Cd₃TeS₂ in Fdd2 | r2SCAN+rVV10 | mean phonon frequency (Cd) 97 cm-1 | mean phonon frequency (Te) 112 cm-1 | mean phonon frequency (S) 244 cm-1
AgMnLa₂As₂O₂ in P-4m2 | r2SCAN | mean phonon frequency (La) 126 cm-1 | mean phonon frequency (Mn) 159 cm-1 | mean phonon frequency (Ag) 100 cm-1 | mean phonon frequency (As) 137 cm-1 | mean phonon frequency (O) 354 cm-1
SnBa₂Se₂S₂ in P2₁/m | r2SCAN+rVV10 | mean phonon frequency (Ba) 79 cm-1 | mean phonon frequency (Sn) 154 cm-1 | mean phonon frequency (Se) 110 cm-1 | mean phonon frequency (S) 221 cm-1
SnLi₂TeO₆ in Pnn2 | r2SCAN | mean phonon frequency (Li) 332 cm-1 | mean phonon frequency (Sn) 210 cm-1 | mean phonon frequency (Te) 260 cm-1 | mean phonon frequency (O) 467 cm-1
rock salt barium sulfide in Fm-3m | r2SCAN+rVV10 | mean phonon frequency (Ba) 89 cm-1 | mean phonon frequency (S) 177 cm-1
PrKSiS₄ in P2₁ | r2SCAN+rVV10 | mean phonon frequency (K) 100 cm-1 | mean phonon frequency (Pr) 108 cm-1 | mean phonon frequency (Si) 402 cm-1 | mean phonon frequency (S) 239 cm-1
NaInW2O8 in P2/c | r2SCAN | mean phonon frequency (Na) 196 cm-1 | mean phonon frequency (In) 169 cm-1 | mean phonon frequency (W) 193 cm-1 | mean phonon frequency (O) 473 cm-1
K2CoF4 in C2/m | r2SCAN+U | mean phonon frequency (K) 129 cm-1 | mean phonon frequency (Co) 233 cm-1 | mean phonon frequency (F) 239 cm-1
Cr₂MnZnF₈ in C2/m | r2SCAN+U | mean phonon frequency (Zn) 183 cm-1 | mean phonon frequency (Mn) 195 cm-1 | mean phonon frequency (Cr) 242 cm-1 | mean phonon frequency (F) 275 cm-1
CdCuAgSiTe₄ in I-4 | r2SCAN+rVV10 | mean phonon frequency (Ag) 84 cm-1 | mean phonon frequency (Cu) 127 cm-1 | mean phonon frequency (Cd) 90 cm-1 | mean phonon frequency (Si) 309 cm-1 | mean phonon frequency (Te) 113 cm-1
leiteite (zinc metaarsenite) | r2SCAN+rVV10 | mean phonon frequency (Zn) 181 cm-1 | mean phonon frequency (As) 236 cm-1 | mean phonon frequency (O) 445 cm-1
BeTe (beryllium telluride) in F-43m | r2SCAN | mean phonon frequency (Be) 439 cm-1 | mean phonon frequency (Te) 121 cm-1
MnVSbO6 in Pbcn | r2SCAN+U | mean phonon frequency (Mn) 189 cm-1 | mean phonon frequency (V) 377 cm-1 | mean phonon frequency (Sb) 238 cm-1 | mean phonon frequency (O) 462 cm-1
AlKAs₂O₇ in P-1 | r2SCAN | mean phonon frequency (K) 110 cm-1 | mean phonon frequency (Al) 401 cm-1 | mean phonon frequency (As) 337 cm-1 | mean phonon frequency (O) 485 cm-1
TeO₃ (tellurium trioxide) in R-3c | r2SCAN | mean phonon frequency (Te) 259 cm-1 | mean phonon frequency (O) 473 cm-1
orthorhombic barium digermanide | r2SCAN | mean phonon frequency (Ba) 75 cm-1 | mean phonon frequency (Ge) 139 cm-1
NbCoGe in F-43m | r2SCAN | mean phonon frequency (Nb) 207 cm-1 | mean phonon frequency (Co) 251 cm-1 | mean phonon frequency (Ge) 203 cm-1
MnCuO₂ in C2/m | r2SCAN+U | mean phonon frequency (Cu) 160 cm-1 | mean phonon frequency (Mn) 270 cm-1 | mean phonon frequency (O) 463 cm-1
Ba2ScGaSe5 in Cmc21 | r2SCAN+rVV10 | mean phonon frequency (Ba) 89 cm-1 | mean phonon frequency (Sc) 194 cm-1 | mean phonon frequency (Ga) 168 cm-1 | mean phonon frequency (Se) 133 cm-1
FeGe in C2/m | r2SCAN | mean phonon frequency (Fe) 204 cm-1 | mean phonon frequency (Ge) 159 cm-1
V₄CrS₈ in P6₃/mmc | r2SCAN | mean phonon frequency (Cr) 225 cm-1 | mean phonon frequency (V) 275 cm-1 | mean phonon frequency (S) 294 cm-1
Ta₂Zr₃C₅ in R-3m | r2SCAN | mean phonon frequency (Zr) 219 cm-1 | mean phonon frequency (Ta) 139 cm-1 | mean phonon frequency (C) 561 cm-1
Mn₂CaSr₃O₈ in P4mm | r2SCAN+U | mean phonon frequency (Sr) 157 cm-1 | mean phonon frequency (Ca) 187 cm-1 | mean phonon frequency (Mn) 331 cm-1 | mean phonon frequency (O) 392 cm-1
Cr₃NiMg₂S₈ in R-3m | r2SCAN | mean phonon frequency 247 cm-1 | Debye temperature of the mean phonon frequency 474 K | widest phonon gap 10 cm-1 | zero point energy 46.0 meV/atom | isochoric specific heat at 298 K 0.590 J/(g K)
RhV in Cmmm | r2SCAN | mean phonon frequency (V) 218 cm-1 | mean phonon frequency (Rh) 170 cm-1
CoSnTeO6 in P-31c | r2SCAN+U | mean phonon frequency (Co) 168 cm-1 | mean phonon frequency (Sn) 210 cm-1 | mean phonon frequency (Te) 258 cm-1 | mean phonon frequency (O) 476 cm-1
SrZnO₂ (strontium zinc oxide) in R-3m | r2SCAN | mean phonon frequency (Sr) 142 cm-1 | mean phonon frequency (Zn) 180 cm-1 | mean phonon frequency (O) 392 cm-1
Cr₂NiSe₄ in C2/m | r2SCAN | mean phonon frequency 172 cm-1 | Debye temperature of the mean phonon frequency 331 K | widest phonon gap 19 cm-1 | zero point energy 32.1 meV/atom | isochoric specific heat at 298 K 0.342 J/(g K)
ZnGaAlTe4 in I-4 | r2SCAN+rVV10 | mean phonon frequency (Zn) 135 cm-1 | mean phonon frequency (Ga) 163 cm-1 | mean phonon frequency (Al) 282 cm-1 | mean phonon frequency (Te) 107 cm-1
MgK₆O₄ in P6₃mc | r2SCAN | mean phonon frequency (K) 138 cm-1 | mean phonon frequency (Mg) 343 cm-1 | mean phonon frequency (O) 287 cm-1
Cu₃TeS₃Cl in R3m | r2SCAN | mean phonon frequency (Cu) 103 cm-1 | mean phonon frequency (Te) 114 cm-1 | mean phonon frequency (S) 254 cm-1 | mean phonon frequency (Cl) 167 cm-1
MgCa₃Te₄ in P4/mmm | r2SCAN+rVV10 | mean phonon frequency (Ca) 167 cm-1 | mean phonon frequency (Mg) 123 cm-1 | mean phonon frequency (Te) 91 cm-1